DFT results

transition-state theory on rev-vdW-DF2//r2SCAN+rVV10 run on W(110), with half a layer of O in threefold hollows (2×1), reaction C3H9Si* → CH3* + C2H6Si* at a full inhibitor layer of (dimethylamino)trimethylsilane (bound by SiMe3(NMe2) → SiC3H9* + C2H6N*; 1.2 per nm²), 1.70 nm² cell (remark: r2SCAN+rVV10 missed its lab check on layers' densities and losses; with estimated vibrations) finished: forward Arrhenius activation energy at 250 °C = 1.76 eV, log10 of the forward reaction rate constant in s⁻¹, T = 250 °C = -4.0, log10 of the forward rate per site in s⁻¹ at 250 °C, ignoring the reverse reaction = -4.0